| formula | symmetry | theory | remark | calculated band gap [eV] |
|---|---|---|---|---|
| VNa$_2$S$_2$F | C2/m | hybrid DFT (HSE06) | doubtful | 1.74 |
| Ag$_8$Fe | I4/mmm | DFT-PBEsol | - | 0.00 |